PBEsol predicts that NaScS2 (space group R-3m) (+3% uniaxial strain along [11-20]) has a strain-induced change in total energy of 5.293 meV/atom and a stress along the uniaxial loading direction (positive for tension) of 2.960 GPa.